Calculated properties

Crystal  Space group  System  Theory  Remark  Result
MoO2Br2* + SiCl3* → MoO2Br* + SiBrCl3* over the Mo/Si-terminated (110) surface of the tetragonal polymorph of MoSi2  -  -  optB88-vdW//rev-vdW-DF2  the same calculation in rev-vdW-DF2 missed its lab check  E_TS − E_IS, with the reactants adsorbed separately as the initial state 0.70 eV
[Y(C2H4NO2)(OH)(H2O)5]⁺(aq)  -  dodecahedral, singlet, ligand bound by 1 amine N and 1 carboxyl O; ligand, in any protonation state: glycinate  B3LYP-D4/C-PCM with 12 explicit outer waters  -  average distance from yttrium to the coordinated carboxyl oxygen 2.364 Å; mean yttrium–amine nitrogen bond length 2.504 Å; mean Y–OH bond distance 2.280 Å; Y–water bond distance (avg.) 2.450 Å; n_HB donated to outer-shell waters 11; no. of H-bonds accepted from outer H₂O 6
the gas-phase dissociative ionization e⁻ + Cu(nacnac)(C2H4) → Cu(C2H4) + nacnac⁺ (rearranged) + 2 e⁻  -  nacnac: N,N'-dimethyl-2,4-pentanediiminato  r²SCAN-D4//ωB97X-D3(BJ)  not checked against measurements  thermochemical threshold at 0 K 9.49 eV
Al(EtCp) adsorbed on Al/Ru-terminated RuAl(110)  -  -  rev-vdW-DF2  this method missed its lab check on binding energies  harmonic-oscillator adsorption free energy at 10 Pa, 200 °C -1.83 eV; harmonic-oscillator adsorption free energy at 10 Pa, 300 °C -1.55 eV; harmonic-oscillator adsorption free energy at 10 Pa, 400 °C -1.27 eV
clean (11-20) surface of AlN  -  reaction CBr4(g) → CBr3* + Br* (dissociative adsorption; CBr3 goes to the N atom and Br to the Al atom) at two bonded surface atoms (bare Al and bare N), 1.07 nm² cell  r²SCAN+rVV10  -  length of the newly formed C–N bond in the product 1.31 Å; length of the newly formed Br–Al bond in the product 2.29 Å
polar Pca2₁ ZrO2 containing Ga on 6.25% of cation sites together with compensating O-site vacancies on 1.56% of O sites  -  clamped to the polar phase's (111) plane at +2% biaxial strain, in its own lowest orientation, one quasi-random Zr30Ga2O63 cell  r²SCAN+rVV10  -  effective number of nearest neighbors of Ga 5.0; mean bond length of gallium atoms 1.970 Å; effective number of nearest neighbors of Zr 6.4; mean bond length of zirconium atoms 2.142 Å; effective number of nearest neighbors of O 3.2; mean bond length of oxygen atoms 2.132 Å
amorphous Ga-Zn oxide (Ga:Zn = 2:1)  -  Ga atom (with a share of the trapped electrons; neighbours O at 1.85, 1.90 and 1.93 Å; nearest metal Ga at 2.53 Å; 3.07 Å from the defect) at an O vacancy holding one H (charge -1; as H on metal; the missing O was bonded to 2 Ga and 1 Zn; nearest metals Ga at 1.8 Å, Ga at 1.9 Å, Ga at 3.1 Å, Ga at 3.1 Å and Zn at 3.3 Å)  LAK on r²SCAN geometries  such values missed their lab check; a learned potential made the glass; metals trap two of the electrons  quadrupole interaction constant C_Q of the ⁷¹Ga nucleus 15.4 MHz; asymmetry parameter of the nuclear quadrupole interaction 0.68
amorphous In-Ga-Zn oxide (In:Ga:Zn = 2:1:3)  -  Zn atom (bonded to 4 O at 1.88 to 2.03 Å), defect-free, quenched sample 4  r²SCAN with semicore states  such values missed their lab check; a learned potential made the glass  QCC C_Q for Zn-67 -23.7 MHz
clean β-Mo2N(001) slab  -  ordered monolayer of the thiol C8H18S (R-SH → RS* + ½ H2, R = octyl), 5.54 molecules per nm², 1 per cell  r²SCAN+rVV10 on rev-vdW-DF2 geometries  not checked against measurements; r2SCAN+rVV10's magnetism here may be an artefact; the uncoated surface has a lower, rebuilt form  grafting energy per molecule from the vapour onto the ungrafted surface (favourable when negative) -2.72 eV
ferroelectric orthorhombic HfO2  -  silicon–yttrium complex (Si_Hf–Y_Hf), charge 0, spin 1/2, about C1 symmetry, nucleus: Hf with 7 O at 1.99 to 2.24 Å, 1.99 Å from the atom with the most spin  hybrid DFT (HSE06)  a lower, rearranged state exists; the electron may be partly the host's own; the isotropic part lacks core polarization  isotropic hyperfine coupling constant of ¹⁷⁷Hf -23.8 MHz; ¹⁷⁷Hf dipolar HFC A_dip (A∥ = A_iso + 2A_dip) -0.68 MHz
(2×1) dimer reconstruction of silicon (100) bearing one chemisorbed hydrogen atom on each dimer atom  -  reaction Si-H* + SiH2(NMe2)2 → Si-SiH2(NMe2)* + HNMe2 (ligand exchange on a hydrogen-ended surface), 1.18 nm² cell  HSE06-D3(BJ)//r²SCAN+rVV10 with a ωB97M-V cluster correction  not checked against measurements; a higher saddle may lie on the way  activation energy from the adsorbed state 1.11 eV; transition-state energy relative to the separated reactants 0.48 eV; E_a,rev from an intermediate 0.32 eV
4H-SiC  P63mc  interstitial C next to interstitial O, net spin 0 μB at charge +2 and 1 μB at charge +1  DD-r²SCAN  such values missed their lab check  relaxation energy in charge state +2, from the equilibrium geometry of charge state +1 0.45 eV; Huang–Rhys factor in charge state +2, starting from the geometry of charge state +1 5.5; ħΩ (charge +2, +2/+1 configuration coordinate) 75 meV; relaxation energy in charge state +1, from the equilibrium geometry of charge state +2 0.44 eV; Huang–Rhys factor in charge state +1, starting from the geometry of charge state +2 5.5; ħΩ (charge +1, +2/+1 configuration coordinate) 74 meV
diamond-cubic Ge  -  aluminum–phosphorus complex (Al_Ge–P_Ge), at the measured lattice, charge 0, C3v symmetry, local vibrational mode: the 3rd highest of 3, 2-fold degenerate  hybrid DFT (HSE06)  -  harmonic frequency calculated in the 64-atom host supercell with one k-point 346 1/cm
unsupported (001) nanosheet comprising 6 cationic layers of orthorhombic Pca21-ZrO2  -  polar axis c, 1×2 cell, with 2 × (OH⁻ added on the positive face and H⁺ added on the negative face), doped with 1 Ce for Zr per 53 Å² cell, dopants in the outermost cation layer at the polarization's negative face  r²SCAN on r²SCAN+rVV10 geometries  not checked against measurements; sensitive to the arrangement of H  change in the vacuum level difference across the slab relative to the undoped slab (positively polarised face minus negatively polarised face) -0.57 eV
second transition state in the aqueous cleavage of the Si-N bond of SiF3-N(SiH3)2 (a cluster model of silicon nitride) by water (helped by acetic acid)  -  3 further explicit waters, etchant at 1 mol/L, associative path; at this point: H transfer  ωB97M-V/SMD//B3LYP-D4  -  Wiberg bond order between the central Si and the leaving N 0.74; intrinsic atomic orbital (IAO) charge on the Si center 1.97 e; partial charge on the leaving nitrogen from intrinsic atomic orbital analysis -1.33 e
bare wurtzite ZnO(10-10)  -  reaction NH3 → NH2* + H* (dissociative adsorption), 1.34 nm² cell  rev-vdW-DF2//r²SCAN+rVV10  r2SCAN+rVV10 missed its lab check on barriers  activation energy from the adsorbed state 0.89 eV; transition-state energy relative to the separated reactants -0.48 eV; reverse activation energy 0.07 eV
SiGe (space group F-43m) doped with 3.7×10²⁰ cm⁻³ O occupying 1.56% of the Si sublattice  -  ordered alloy, periodic array of neutral dopants, at the undoped r2SCAN lattice, site symmetry 3m, no spin-orbit coupling  DFT (r2SCAN)  not checked against measurements; another form is close in energy, and other methods may prefer it  rms electron–defect scattering matrix element of the dopant multiplied by supercell volume Ω, for q = 0.57 Å⁻¹ at 0.04 eV from the conduction band edge 55 eV Å³
TiSi2  Cmcm  Ga migration by the interstitial mechanism, axes a < c < b  DFT (r2SCAN)  -  magnetic moment of Ga at the transition state 0 Bohr magnetons; V_rel (saddle point) 25.9 Å³; minimum Ga-Si distance at the transition state 2.25 Å; minimum Ga-Ti distance at the transition state 2.52 Å
hydroxylated α-Al2O3(0001), with 15.3 bridging OH per nm²  -  F atom (bonded to Ta; accepting an H bond from O; one of 5 alike) of intact adsorbed TaF5, coverage 0.73 per nm²  PBEsol ΔSCF on r²SCAN+rVV10 geometries  not checked against measurements; a bond of the surface opens  F 1s BE shift from the 5-atom average of F bonded to Ta in gas-phase TaF5 -2.91 eV
Si-C bond breaking by acid hydrolysis (H3O⁺, aqueous) in the Si(OH)3-CH3 cluster model of a low-dielectric-constant organosilicate  -  1 further explicit water, etchant at 1 mol/L, dissociative path  ωB97M-V/SMD//B3LYP-D4  this method missed its lab check; no saddle was found, so a constrained structure stands in for it; with so few waters the separated reactants lie too high, so the etchant seems too reactive  Gibbs free energy of TS3 (Si–O bond formation with H transfer) relative to the separated reactants at 25 °C 151.8 kJ/mol
amorphous In-Ga-Zn oxide (In:Ga:Zn = 1:3:6)  -  O atom (bonded to 1 Ga and 3 Zn; 3.36 Å from the defect) at an O vacancy with one H 4.0 Å away (charge -1; as H on metal; the missing O was bonded to 2 Ga and 2 Zn; the metals nearest to the vacant site are Ga at 1.3 Å, Zn at 1.8 Å, Zn at 2.0 Å, Zn at 3.1 Å and Ga at 3.6 Å)  DFT (r2SCAN)  such values missed their lab check; a learned potential made the glass; metals trap two of the electrons, and in HSE06 such forms are almost never as stable as charge +1; includes a lasting rearrangement of the glass  ¹⁷O quadrupole coupling constant (C_Q) 2.53 MHz; asymmetry parameter of the nuclear quadrupole interaction 0.75
beta-Ga2O3 (010) (clean surface)  -  C atom (bonded to 3 H and Si; C-Si 1.85 Å) of intact adsorbed SiMe2(NMe2)2, coverage 0.73 per nm²  r²SCAN on r²SCAN+rVV10 geometries  the surface is metastable, as it has a lower form; at best metastable, as a reacted form is lower  Bader effective charge of carbon in the ground state -0.79 e; atoms-in-molecules (AIM) charge on C with the core vacancy present and its charge counted -1.42 e; Bader electron gain ΔN of the adsorbate in response to core ionization (overestimates the transferred charge) 0.12
reaction Ru(cymene)(chd)* + O* → Ru(cyclo[C(C(CH3)2)CHCHC(CH3)CHCH])(chd)* + OH* on Ru(0001) precovered with 7.5 O per nm²  -  1.59 nm² cell, chd: 1,3-cyclohexadiene, cymene: p-cymene  harmonic transition-state theory on rev-vdW-DF2  this method missed its lab check on clean surfaces' barriers; includes a transfer of charge that depends on the cell, and is probably overstated; may be too fast, as any rise to the separated fragments isn't counted  log10 of the forward reaction rate per site in s⁻¹ at unit coverages and 200 °C 5.7; log10 of the forward reaction rate per site in s⁻¹ at unit coverages and 300 °C 7.0; log10 of the forward reaction rate per site in s⁻¹ at unit coverages and 400 °C 8.0
tetragonal SrTiO3  -  iridium incorporated on the titanium sublattice (Ir_Ti), charge +1, spin 1, about C1 symmetry, nucleus: O with 1 Ir at 1.89 Å, 1 Ti at 2.11 Å and 3 Sr at 2.68 to 2.79 Å, 1.89 Å from the atom with the most spin  r²SCAN on HSE06 geometries  some of the distortion may be the host's own; in a test radical the isotropic part was over 25% off the all-electron value  ¹⁷O isotropic hyperfine coupling constant -15.4 MHz; anisotropic ¹⁷O hyperfine coupling constant b (A∥ = a + 2b) 10.3 MHz